DFT results

According to DFT (r2SCAN), BaLa2O2 (I4/mmm) has a mass density of 4.37 g/cc, a decomposition energy (negative if stable) of 28 meV per atom, an E_coh per atom of 5.54 eV/atom and a DOS at the Fermi level of 0.49 per eV per atom.

According to DFT (r2SCAN), cubic InTaO3 (Fd-3m) has a mass density of 7.71 g/cc, an E_coh per atom of 6.21 eV/atom and a DOS at the Fermi level of 0.054 per eV per atom.

Experimentally, ZrN (Fm-3m) has a cohesive energy of 335 kcal/mol. Experimentally, ZrN (cubic, Fm-3m) has a density of 7.09 g/cm³ (298 K). According to DFT (r2SCAN), hexagonal zirconium nitride (P6_3/mmc) has a mass density of 7.25 g/cc, an E_coh per atom of 7.13 eV/atom and a DOS at the Fermi level of 0.252 per eV per atom.

According to DFT (r2SCAN), MgCdI4 (I-4) has a mass density of 4.12 g/cc, a decomposition energy (negative if stable) of 26 meV per atom and an E_coh per atom of 2.25 eV/atom.

According to DFT (r2SCAN), tetragonal MgZnCl4 (I4_1cd) has a mass density of 2.32 g/cc, a decomposition energy (negative if stable) of 57 meV per atom and an E_coh per atom of 3.11 eV/atom.

According to DFT (r2SCAN), MgAl3B8 (P6/mmm) has a mass density of 3.07 g/cc, a decomposition energy (negative if stable) of 4 meV per atom, an E_coh per atom of 5.29 eV/atom and a DOS at the Fermi level of 0.10 per eV per atom.

At the DFT (r2SCAN) level, trigonal CaInSi (P3m1) shows a mass density of 4.03 g/cc, a decomposition energy (negative if stable) of 148 meV per atom, an E_coh per atom of 3.41 eV/atom and a DOS at the Fermi level of 0.36 per eV per atom.

At the DFT (r2SCAN) level, tetragonal Hf2Zr2CuHg (P4/mmm) shows a mass density of 10.92 g/cc, a decomposition energy (negative if stable) of 8 meV per atom, an E_coh per atom of 4.92 eV/atom and a DOS at the Fermi level of 0.67 per eV per atom.

At the DFT (r2SCAN) level, cubic lithium zinc phosphide (F-43m) shows a mass density of 3.69 g/cc, a decomposition energy (negative if stable) of -132 meV per atom and an E_coh per atom of 2.80 eV/atom.

According to DFT (r2SCAN), trigonal HfZn2As2I2 (P-3m1) has a mass density of 5.85 g/cc, a decomposition energy (negative if stable) of 135 meV per atom, an E_coh per atom of 3.08 eV/atom and a DOS at the Fermi level of 0.11 per eV per atom.

At the r²SCAN+rVV10 level, tetragonal Tl2Hg5Te8 (I-4m2) shows a mass density of 7.64 g/cc, a decomposition energy (negative if stable) of 32 meV per atom, an E_coh per atom of 2.05 eV/atom and a DOS at the Fermi level of 0.01 per eV per atom.

Measurements on GeSeS (β) find a density of 3.6 g/cm³ (after shock compression). According to rev-vdW-DF2, GeSeS (Pmmn) has a mass density of 4.24 g/cc and a decomposition energy (negative if stable) of 33 meV per atom.

At the DFT (r2SCAN) level, triclinic Li8Al6Ti7Nb8WO50 (P1) (spin polarization neglected) shows a mass density of 4.09 g/cc and an E_coh per atom of 6.28 eV/atom.

At the r²SCAN+rVV10 level, triclinic SmHgW2O8 (P-1) shows a mass density of 7.46 g/cc and a decomposition energy (negative if stable) of 32 meV per atom.

According to r²SCAN+rVV10, rhombohedral Ga2As2HBr (R3m) has a mass density of 4.60 g/cc, a decomposition energy (negative if stable) of 22 meV per atom and an E_coh per atom of 3.09 eV/atom.

According to DFT (r2SCAN), monoclinic PbDyBi3Si3O13 (P2_1) has a mass density of 7.56 g/cc and a decomposition energy (negative if stable) of 31 meV per atom.